Calculated properties

Q: What does HSE06 give for the (v(Hf)–Nb(Hf)) defect complex in baddeleyite-type hafnia (remark: the host may rearrange around Nb_Hf–v_Hf(0); Nb_Hf–v_Hf can rearrange into a lower defect)?
A: The metastable (0/−1) acceptor level above the valence band is 1.96 eV and the metastable (0/−1) acceptor level below the conduction band is 3.73 eV.